DFT results

Compound, Space group, System, Method, Remark, Surface formation energy [J/m2]
Al2 Ga2 N1 P3 (010), "Cm, No. 8", 3.7 Å film, r2SCAN+SOC, -, 0.66
Ba3 N2 O1 Zn1 (110), "P4/mmm, No. 123", 11.5 Å film, r2SCAN+SOC, -, 0.39
Nb4 Ti1 (100), "C2/m, No. 12", 20.2 Å film, SG4, -, 2.71
C3 Mo2 V2 (001), "C2/m, No. 12", 10.2 Å film, PET-MAD-S 1.6 (machine-learned potential), -, 2.50
Sr2CaAu, Pnma, "(010) surface, 20.6 Å film", PET-OMAD-S (machine-learned potential), -, 0.32
NbPt, Pmma, "(100) surface, 11.5 Å film", PET-OMat-S (machine-learned potential), -, 1.90
Ir1 Sr2 (110), "Fm-3m, No. 225", 12.6 Å film, PET-MAD-S 1.6 (machine-learned potential), -, 0.66
Cu3Au-type Mn3Sb (111), -, 8.7 Å film, PBEsol, -, 1.83
Ni2 Sb1 Sc1 (11-20), "P6_3/mmc, No. 194", 10.5 Å film, HSE06, doubtful: it includes the strain energy of another functional's geometry, 1.50
Ge3 La1 Ni1 (100), "I4mm, No. 107", 6.6 Å film, PET-OMat-S (machine-learned potential), -, 0.79
Ag4 Cu1 (0001), "R-3m, No. 166", 11.4 Å film, HSE06, doubtful: it includes the strain energy of another functional's geometry, 0.78
B4PAs2Sb, R3m, "(11-20) surface, 8.5 Å film", r²SCAN, -, 1.35
Ca2ZnO3, Cmc21, "(100) surface, 11.2 Å film", rigid-ion Morse (force field), -, 0.81
Pb4 S2 Se1 Te1 (10-10), "R-3m, No. 166", 3.7 Å film, r²SCAN, -, 0.43
RuO2, P42/mnm, "(110) surface, 9.5 Å film", r²SCAN, -, 1.45
Ac1 Cu1 F6 (11-20), "R-3m, No. 166", 10.7 Å film, SevenNet-0 (machine-learned potential), -, 0.28
VWSn, I4/mmm, "(110) surface, 6.7 Å film", HSE06, doubtful: it includes the strain energy of another functional's geometry, 1.73
D019 La3Al (0001), -, 8.1 Å film, HSE06, doubtful: it includes the strain energy of another functional's geometry, 0.86
Hf3IrAu2Al3, P-62m, "(10-10) surface, 5.8 Å film", PBEsol, -, 2.14
Co3 Fe1 (11-20), "R-3m, No. 166", 4.9 Å film, PBEsol, -, 2.85
Au2 Ga1 La1 Si1 (100), "P4/nmm, No. 129", 6.5 Å film, HSE06, doubtful: it includes the strain energy of another functional's geometry, 1.20
perovskite strontium hafnium sulfide (100), "Pnma, No. 62", 3.5 Å film, PET-OMat-S+D3(BJ) (machine-learned potential), -, 1.12
HfPt3Pd4, Immm, "(100) surface, 9.8 Å film", LDA, doubtful: it includes the strain energy of another functional's geometry, 2.53
Ca3 N3 V1 (001), "Cmcm, No. 63", 12.5 Å film, r²SCAN, -, 0.97
ZrCo2P2, I4/mmm, "(100) surface, 5.5 Å film", PBEsol, -, 2.21
La2WN4, Fddd, "(010) surface, 13.3 Å film", BEEF-vdW, doubtful: it includes the strain energy of another functional's geometry, 1.30
Cd3 S4 Se2 Zn3 (100), "C2, No. 5", 12.1 Å film, PET-OMAD-S (machine-learned potential), -, 0.38
Ir1 Rh4 (10-11), "R-3m, No. 166", 4.6 Å film, r²SCAN, -, 2.65
ullmannite-type IrBiTe (001), -, 16.3 Å film, r²SCAN, -, 0.90
Nb3Al2, P4/mbm, "(100) surface, 17.4 Å film", r2SCAN+SOC, doubtful: it includes the strain energy of another functional's geometry, 2.64
Bi1 Mg1 Rb1 (100), "P4/nmm, No. 129", 12.4 Å film, r²SCAN, -, 0.40
Al1 Si2 Y1 (10-11), "P-3m1, No. 164", 16.9 Å film, HSE06, doubtful: it includes the strain energy of another functional's geometry, 1.43